First-principles data

Crystal & System & Functional & Remark & Result \\
\hline
amorphous In-Ga-Zn-O (In:Ga:Zn = 1:4:1) & nearest metal to an H on metal at an O vacancy holding one H (charge -1; with two electrons trapped on metals) & LAK on r²SCAN geometries & such values missed their lab check; a learned potential made the glass; some sites may ionize in a larger cell; some sites include a lasting rearrangement of the glass; most sites are probably less stable than at charge +1 & size of the quadrupole coupling C_Q of ⁶⁷Zn (mean over 6 sites where that is Zn) 21.6 MHz; size of the quadrupole coupling C_Q of ⁶⁷Zn (lowest of 6 sites where that is Zn) 9.2 MHz; size of the quadrupole coupling C_Q of ⁶⁷Zn (highest of 6 sites where that is Zn) 36.2 MHz; scatter (1σ) of the size of the quadrupole coupling C_Q of ⁶⁷Zn (over 6 sites where that is Zn) 11.2 MHz; size of the quadrupole coupling C_Q of ⁶⁷Zn (mean over the 3 sites where it's bonded to 3 O and 1 H) 20.6 MHz; size of the quadrupole coupling C_Q of ⁶⁷Zn (mean over the 3 sites where it's bonded to 4 O and 1 H) 22.5 MHz \\
amorphous In-Ga-Zn-O (In:Ga:Zn = 1:1:4) & metal atom (of those within 4 Å) whose 1s level changes most at an O vacancy (charge +2) & HSE06 on r²SCAN geometries & such values missed their lab check; a learned potential made the glass; some sites include a lasting rearrangement of the glass & size of the quadrupole coupling C_Q of ⁶⁷Zn (mean over 17 sites where that is Zn) 47.0 MHz; size of the quadrupole coupling C_Q of ⁶⁷Zn (lowest of 17 sites where that is Zn) 19.3 MHz; size of the quadrupole coupling C_Q of ⁶⁷Zn (highest of 17 sites where that is Zn) 56.1 MHz; scatter (1σ) of the size of the quadrupole coupling C_Q of ⁶⁷Zn (over 17 sites where that is Zn) 10.6 MHz; size of the quadrupole coupling C_Q of ⁶⁷Zn (mean over the 13 sites where it's bonded to 3 O) 51.4 MHz \\